[PBEsol] Sc4Co3Ga (P4/mmm, No. 123): lattice constant a = 3.115 Å, lattice constant c = 12.76 Å, density = 5.720 g/cm³, mean distance to the nearest neighbour = 2.686 Å, mean distance from Ga to its 14 nearest neighbours = 2.993 Å
[r²SCAN] Sr4Pd6Cu2SnSb7 (Cm, No. 8), intermediate pair configuration (remark: doubtful: the cells may differ in a second way, such as a distortion that only some of them made, so their differences needn't come from the stated change): interaction energy of the pair (negative for attraction) = -0.441 eV
[rVV10] Mo2S3Se (R3m), neutral Mo vacancy (site 2 of 4), 36-atom cell, from the pure elements: defect formation energy = 4.97 eV
[PBEsol] V3Ni2 (I4/mmm): density of states within about 0.2 eV of the Fermi level = 0.933 states/eV per atom
[PBEsol] Pt5CdP (P4/mmm, No. 123): density of states within about 0.4 eV of the Fermi level = 0.451 states/eV per atom
[PET-OMat-S+D3(BJ) (machine-learned potential)] Ga2SeS (R3m, No. 160), neutral Ga on the S site, 28-atom cell, μ_i = μ_i(pure element): defect formation energy = 3.12 eV
[PBEsol] Zr2WVC4, (11-20) slab, ~8 Å thick, outermost Zr replaced by Hf: mean distance to the nearest neighbour = 2.078 Å, height between the outermost atoms = 6.497 Å, distance from a replaced site to the nearest atom of the rest of the film = 2.159 Å
[v2-sregTM] Ti4ZnN3 (P63/mmc), Bi substituting for Ti (6-fold site), 12.5% Bi: density of states within about 0.4 eV of the Fermi level = 0.446 states/eV per atom
[r²SCAN] W2GeSi3 (Immm): volume = 13.8 Å³/atom
[r²SCAN] Mn3Co2Pt2Ni5 (Pm, No. 6), neutral Co on the Mn site (next to 4 Co, 4 Ni and 4 Pt), cell size N_atoms = 24: density of states within about 0.4 eV of the Fermi level = 0.636 states/eV per atom, spin polarisation near the Fermi level = -48.29 %, net spin moment of the cell = 37.35 μB, largest spin moment on one atom = 3.787 μB
[r²SCAN] Nb5CrMn4 (P4/mmm, No. 123), (110) surface plane, t_film = 8.6 Å: mean distance to the nearest neighbour = 2.645 Å, distance between the film's outermost nuclei = 6.726 Å, shortest distance between two atoms = 2.639 Å
[PBEsol] VOF (Pnma), (100) surface, 10.5 Å film: largest spin moment on one atom = 1.711 μB